DFT results

1. one Mn atom on free-standing graphene with a six-atom hole (one ring) whose 6 rim atoms each carry one H: HSE06+rVV10 on r2SCAN+rVV10 geometries (remark: the same calculation in r2SCAN+rVV10 missed its lab check; the highest hop lies on one face, not in the crossing) ΔE_TS for atom permeation, referenced to the gas-phase atom 1.31 eV, saddle-point energy for permeation through the sheet, relative to an adatom on the pristine sheet 1.35 eV